We ran r2SCAN+rVV10 on an O atom (bonded to Mo) of intact adsorbed MoOCl4 on hydroxylated monoclinic HfO2(-111), with 2.3 terminal OH and 2.3 bridging OH per nm² (coverage 0.76 per nm²) (remark: partly dissociated, with a bond stretched by over 18%; a bond of the surface opens) and found that its O–Mo bond length is 1.67 angstrom and its z − z(top heavy atom of the adsorbate-free surface) is 1.1 angstrom.